{"compound": "Al₄Si₃O₁₂", "space_group": "I4̄2d, tetragonal", "method": "r2SCAN", "shear modulus [GPa]": 123, "elastic modulus [GPa]": 310}
{"compound": "CoBe₈Ga", "space_group": "R3m, rhombohedral", "method": "PBEsol", "shear modulus [GPa]": 89, "elastic modulus [GPa]": 219}